Simulation summary

Crystal	Symmetry	Functional	Result
Sc2Rh4ZnSn	R-3m, No. 166	HSE06	calculated SOC-corrected band gap 0.00 eV
Tl2CoCl2F2	C2/m, No. 12	r2SCAN+U+rVV10	electron effective mass along the b axis 4.5 m_0; electron effective mass along a 40 m_0
ScW3B4	Pmm2, No. 25	r²SCAN	ε_2 at 0.5 eV excluding the intraband (Drude) term 43; ε_2 at 0.75 eV excluding the intraband (Drude) term 40; ε_2 at 1 eV excluding the intraband (Drude) term 29; ε_2 at 1.25 eV excluding the intraband (Drude) term 30; ε_2 at 1.5 eV excluding the intraband (Drude) term 29; ε_2 at 2 eV excluding the intraband (Drude) term 29
Pt4Cu3Si	I4/mmm	r²SCAN	color coordinate L* 80; color coordinate a* 4; color parameter b* 2; CIELAB chroma 4
Ba2Cu3AuSb4	P-4m2, No. 115	r²SCAN	calculated density 7.82 g/cc
Cu4SnP10	R3m, No. 160	r²SCAN	in-plane (ab) hole effective mass 0.57 m_0; c-axis hole effective mass 0.61 m_0
TlYOSe	P4/nmm, No. 129	HSE06	calculated smallest direct band-gap energy E_g,dir 1.62 eV; calculated SOC-corrected band gap 1.01 eV; calculated lowest direct bandgap including spin-orbit interaction 1.48 eV
Rb2CuPdF6	I4/mmm, No. 139	r²SCAN	calculated energy band gap 1.04 eV
CaMgAg2Al2	P-3m1	r²SCAN	Ca-site V_zz -1.16 ×10²¹ V/m²; quadrupole asymmetry parameter for calcium 0.00; magnitude of the Ca quadrupole coupling constant 1.15 MHz; frequency of the uppermost Ca NQR line 0.245 MHz; Mg-site V_zz 0.47 ×10²¹ V/m²; quadrupole asymmetry parameter for magnesium 0.00
SrMgSn(PO4)2	P-1	r²SCAN	m_e* 2.30 m_0
ZrCo4Au	F-43m, No. 216	r²SCAN	calculated SOC-corrected band gap 0.00 eV
SrAu2Ge	Cmcm, No. 63	r²SCAN	ε_2 at 0.5 eV excluding the intraband (Drude) term 24; ε_2 at 0.75 eV excluding the intraband (Drude) term 35; ε_2 at 1 eV excluding the intraband (Drude) term 32; ε_2 at 1.25 eV excluding the intraband (Drude) term 31; ε_2 at 1.5 eV excluding the intraband (Drude) term 19; ε_2 at 2 eV excluding the intraband (Drude) term 17
Cs2NaYSb2	Ibam, No. 72	HSE06	calculated smallest direct band-gap energy E_g,dir 1.81 eV; calculated SOC-corrected band gap 1.72 eV; calculated lowest direct bandgap including spin-orbit interaction 1.79 eV
SrLa2Cu2O6	I4/mmm, No. 139	r²SCAN	magnetization M 0.00 μB/atom
CaMg2In8	C2/m	r²SCAN	mean Bader basin volume V_Bader of Ca 14.9 Å3; mean Bader basin volume V_Bader of Mg 8.7 Å3; mean Bader basin volume V_Bader of In 30.3 Å3
Y2Ru2Zn3	C2/m, No. 12	r²SCAN	electron occupation of the 4d subshell per yttrium atom 2.2; Y 4d-band center vs. E_F (occupied states) -2.21 eV; electron occupation of the 4d subshell per ruthenium atom 7.6; Ru 4d-band center vs. E_F (occupied states) -2.33 eV; electron occupation of the 3d subshell per zinc atom 10; Zn 3d-band center vs. E_F (occupied states) -7.38 eV